* m-HfO2, Au replacing Hf, spin magnetic moments of 1 and 0 μB in charge states +2 and +1, respectively: HSE06 (remark: from an extrapolated curve; such values missed their lab check) E(q = +2, R_eq of q = +1) − E(q = +2, R_eq of q = +2) 0.96 eV, dimensionless Huang–Rhys coupling constant S for the defect relaxing in charge state +2 from its charge +1 geometry 29